First-principles data

At the r2SCAN meta-GGA level, ordered Zn0.375Cd0.625S in Cm, #8 (remark: doubtful: it includes the strain energy of another functional's geometry) shows an E_f of -0.8 eV atom⁻¹.
At the MACE-MPA-0 (machine-learned potential) level, Hf5Co4Zn in P4/mmm, #123 shows an E_f of -0.3 eV atom⁻¹.
At the r2SCAN meta-GGA level, ScGa2N3 in Cmc2_1, #36 shows an E_f of -1.0 eV atom⁻¹.
At the SevenNet-0 (machine-learned potential) level, HfTi3Br10I2 in Cm (remark: doubtful: it includes the strain energy of another functional's geometry) shows an E_f of -1.3 eV atom⁻¹.